crystal, symmetry, case, method, remark, result
Ti₃Rh, "Cmcm, No. 63", "(001) surface plane, 17.5-Å-thick slab", r2SCAN+SOC, -, electron work function 4.24 eV
NbAgIn₂, "P4/mmm, No. 123", "neutral Nb interstitial (Nbᵢ), 32-atom supercell, referenced to the pure elements", rev-vdW-DF2, doubtful: it includes the strain energy of another functional's geometry, formation energy E_f 4.56 eV
Cs2TlVSe4, I-42m, "(100) surface, 4.2 Å film", HSE, -, IP 5.50 eV
Cd₅STe₃Se, "Cm, No. 8", -, r²SCAN, doubtful: the cell and its end members may not have kept one structure, formation energy referenced to the C2/m phases of Cd₅STe₄ and Cd₅SSe₄ 7.621 meV atom⁻¹
Hf₃Zr₄TaN₈, "P3m1, No. 156", "O-for-N substitution (O_N) (site 3 of 8), 12.5% O-doped", GGA-PBEsol, -, density of states within about 0.4 eV of the Fermi energy 0.305 states/eV per atom
CoPt₂Al₄, "R3̄m, No. 166", "(0001) surface plane, 6.8-Å-thick slab", GGA-PBEsol, -, electron work function 4.43 eV
CsHg2GaSe4, -, "(001) film, about 9 Å thick (on the ordered crystal's own axes)", GGA-PBEsol, -, calculated band-gap energy 1.66 eV
Sc₆In₂N, "Fm3̄m, No. 225", "(111) surface plane, 10.3-Å-thick slab", HISS, doubtful: it includes the strain energy of another functional's geometry, surface energy σ 1.19 J/m2
NaAg2InCl6, R3, -, HSE, -, E_form -1.13 eV per atom
Rb₂PdHg₂Cl₈, "C2/m, No. 12", "F-for-Cl substitution (F_Cl) (1-fold site), site fraction 1/16", HSE, -, unit-cell parameter a 11.64 Å; lattice parameter b 7.085 Å; unit cell dimension c 10.10 Å; average distance from the dopant site to its nearest neighbor 2.007 Å; change in average atomic volume -0.830 %
Pt₃Cu₈, "C2/m, No. 12", "Fe-for-Pt substitution (Fe_Pt) (next to 11 Cu and 1 Pt), site fraction 1/9", r²SCAN, -, energy of substitution 0.97 eV
HfGa2-type TiAl₂, -, "Co-for-Ti substitution (Co_Ti), site fraction 1/8", LDA, -, density of states within about 0.4 eV of the Fermi energy 0.519 states/eV per atom; M_tot per cell 0.000 μ_B; largest single-site spin moment (m_max) 0.000 μ_B
Mg₆MnFeO₈, "P4/mmm, No. 123", -, HSE, -, largest single-site spin moment (m_max) 4.530 μ_B
RhCo2Ni3Al6, Amm2, "Pd substituting for Co (site 2 of 2), 1 in 4", r²SCAN, -, energy of substitution -0.73 eV
YbCuSb, Cmc21, "Sn substituting for Sb, 1 in 8", HSE, doubtful: it includes the strain energy of another functional's geometry, energy of substitution 0.85 eV
CaAg₂Sn, "Pmmn, No. 59", -, r²SCAN, doubtful: it relaxed to a cell whose proportions differ from the given one's by over 8%, lowest Γ-point phonon frequency excluding acoustic modes (imaginary reported as negative) 58.07 cm-1
InGaPAs, "Pmm2, No. 25", "(010) surface plane, 10.2-Å-thick slab", PET-OMAD-S (machine-learned potential), -, surface energy σ 0.64 J/m2
Hf₂Ta₂C₃N, "Pmmm, No. 47", "neutral C interstitial (Cᵢ), 32 atoms/cell", GGA-PBEsol, -, density of states within about 0.4 eV of the Fermi energy 0.239 states/eV per atom
Sc₂RuIr, "Fm3̄m, No. 225", -, r²SCAN, -, density of states within about 0.2 eV of the Fermi energy 0.441 states/eV per atom; mean magnitude of the group velocity on the Fermi surface 7.701 10⁵ m/s
TiAl (titanium monoaluminide), "R3̄m, No. 166", "(0001) surface plane, 9.1-Å-thick slab", HISS, -, electron work function 4.32 eV
ZrTa2SiC4, P3m1, "Y substituting for Zr, 1 in 4", AM05, doubtful: it includes the strain energy of another functional's geometry, energy of substitution 0.73 eV
Hf₃Zr₅C₂N₂, "C2, No. 5", -, r²SCAN, -, avg. distance from Zr to its 3 NNs 2.283 Å; avg. distance from Hf to its 3 NNs 2.250 Å
Co₂NiPt₃Cu₈, "C2, No. 5", -, MACE-MPA-0 (machine-learned potential), -, E_form -0.01 eV per atom
Mg₄RhNi, "P4/mmm, No. 123", -, HSE, -, calculated band-gap energy 0.00 eV
CsMnF4, P4/n, "neutral Mn vacancy, 24-atom cell", r2SCAN+rVV10, "doubtful: the cell, or its vacuum, may be too small for this result", calculated max. energy gap near EF 0.972 eV; calculated energy gap between occupied and unoccupied states 0.972 eV
Hf₃Co₄Ge₄, "C2/m, No. 12", -, optB88-vdW, -, density of states within about 0.4 eV of the Fermi energy 0.684 states/eV per atom
La₃Sb₂S, "P3̄m1, No. 164", "neutral antisite S on the Sb sublattice (S_Sb), 24 atoms/cell", GGA-PBEsol, -, density of states within about 0.4 eV of the Fermi energy 0.383 states/eV per atom
Y₂Sc₅InN₈, "R3m, No. 160", -, r²SCAN, -, calculated max. energy gap near EF 0.616 eV; calculated energy gap between occupied and unoccupied states 0.616 eV
FeGa₂Al₆, -, "slab model of the (101̄0) surface, film thickness ~12 Å, plane indexed on the ordered lattice", GGA-PBEsol, -, net spin moment 0.06 Bohr magnetons per atom
TaV2, P63/mmc, "(10-10) surface, 4.4 Å film", r²SCAN, -, electron work function 4.19 eV
PbS (lead sulphide), "P2₁/m, No. 11", "Al-for-Pb substitution (Al_Pb) (6-fold site), site fraction 1/16", WC, doubtful: it includes the strain energy of another functional's geometry, energy of substitution -0.34 eV
Al2In2BN2As3, Pm, -, GGA-PBEsol, -, density of states within about 0.4 eV of the Fermi energy 0.166 states/eV per atom; formation energy referenced to the R3m phases of In₄BN₂As₃ and Al₄BN₂As₃ -1.286 meV atom⁻¹